Calculated properties

amorphous indium zinc oxide with an atomic In:Zn ratio of 1:3, In atom (with a share of the trapped electrons; neighbours O at 2.12, 2.18, 2.28 and 2.30 Å; nearest metal Zn at 2.86 Å; 1.71 Å from the defect) at an O vacancy with one H 2.4 Å away (charge -1; as H on metal; the missing O was bonded to 1 In and 3 Zn; the metals nearest to the vacant site are In at 1.7 Å, Zn at 1.8 Å, Zn at 2.0 Å, Zn at 2.3 Å and In at 3.3 Å); DFT-r2SCAN (remark: a learned potential made the glass; it may ionize in a larger cell; metals trap two of the electrons, and in HSE06 such forms are almost never as stable as charge +1); sphere-projected s population difference for the same atom (defective minus defect-free): 0.14
amorphous gallium zinc oxide with an atomic Ga:Zn ratio of 1:1, Zn atom (with a share of the trapped electrons; neighbours O at 2.03, 2.09 and 2.36 Å; nearest metal Zn at 2.40 Å; 2.82 Å from the defect) at an O vacancy holding one H (charge -1; as H on metal; the missing O was bonded to 2 Ga and 2 Zn; nearest metals Ga at 1.7 Å, Zn at 2.1 Å, Ga at 2.3 Å, Zn at 2.4 Å and Zn at 2.8 Å); DFT-r2SCAN (remark: a learned potential made the glass; it may ionize in a larger cell; metals trap two of the electrons); sphere-projected s population difference for the same atom (defective minus defect-free): 0.14
amorphous Ga-Zn oxide (Ga:Zn = 1:5), Zn atom (with a share of the trapped electrons; neighbours O at 2.01, 2.07 and 2.16 Å; nearest metal Zn at 2.44 Å; 1.72 Å from the defect) at an O vacancy (charge 0; the missing O was bonded to 4 Zn; nearest metals Zn at 1.5 Å, Zn at 1.7 Å, Zn at 2.4 Å, Zn at 2.9 Å and Zn at 3.0 Å); DFT-r2SCAN (remark: a learned potential made the glass; includes a lasting rearrangement of the glass); sphere-projected s population difference for the same atom (defective minus defect-free): 0.09
amorphous indium zinc oxide with an atomic In:Zn ratio of 2:1, In atom (with a share of the trapped electrons; neighbours O at 2.12, 2.13, 2.22 and 2.25 Å; nearest metal In at 2.85 Å; 1.96 Å from the defect) at an O vacancy (charge 0; the missing O was bonded to 3 In and 1 Zn; nearest metals In at 2.0 Å, In at 2.1 Å, In at 2.5 Å, Zn at 2.8 Å and In at 3.0 Å); DFT-r2SCAN (remark: a learned potential made the glass; it may ionize in a larger cell); sphere-projected s population difference for the same atom (defective minus defect-free): 0.09
amorphous gallium zinc oxide with an atomic Ga:Zn ratio of 1:2, Zn atom (with a share of the trapped electrons; neighbours O at 1.96, 1.99 and 2.07 Å; nearest metal Ga at 2.55 Å; 1.65 Å from the defect) at an O vacancy (charge 0; the missing O was bonded to 1 Ga and 3 Zn; nearest metals Ga at 1.4 Å, Zn at 1.6 Å, Zn at 2.2 Å, Zn at 2.3 Å and Zn at 3.2 Å); DFT-r2SCAN (remark: a learned potential made the glass); sphere-projected s population difference for the same atom (defective minus defect-free): 0.05
amorphous In-Ga-Zn oxide (In:Ga:Zn = 10:1:1), In atom (with a share of the trapped electrons; neighbours O at 2.12, 2.12 and 2.14 Å; nearest metal Ga at 2.69 Å; 2.64 Å from the defect) at interstitial H (charge -1; as a hydroxyl; nearest metals In at 2.6 Å, In at 2.6 Å, In at 2.8 Å, In at 2.9 Å and Zn at 2.9 Å); DFT-r2SCAN (remark: a learned potential made the glass; metals trap two of the electrons, and in HSE06 such forms are almost never as stable as charge +1; includes a lasting rearrangement of the glass); sphere-projected s population difference for the same atom (defective minus defect-free): 0.14
amorphous mixed oxide of indium, gallium and zinc in the atomic proportions 1:1:4, In atom (with a share of the trapped electrons; neighbours O at 2.06, 2.09 and 2.13 Å; nearest metal Zn at 2.76 Å; 1.78 Å from the defect) at an O vacancy (charge 0; the missing O was bonded to 1 In and 2 Zn; nearest metals Zn at 1.6 Å, Zn at 1.7 Å, In at 1.8 Å, Zn at 2.8 Å and In at 3.0 Å); DFT-r2SCAN (remark: a learned potential made the glass); sphere-projected s population difference for the same atom (defective minus defect-free): 0.08
a-In2O3, In atom (with a share of the trapped electrons; neighbours O at 2.09, 2.14, 2.14 and 2.28 Å; nearest metal In at 3.08 Å; 1.81 Å from the defect) at an O vacancy with one H 3.8 Å away (charge -1; as H on metal; the missing O was bonded to 3 In; the metals nearest to the vacant site are In at 1.8 Å, In at 1.9 Å, In at 2.2 Å, In at 3.5 Å and In at 3.5 Å); DFT-r2SCAN (remark: a learned potential made the glass; it may ionize in a larger cell; metals trap two of the electrons, and in HSE06 such forms are almost never as stable as charge +1); sphere-projected s population difference for the same atom (defective minus defect-free): 0.05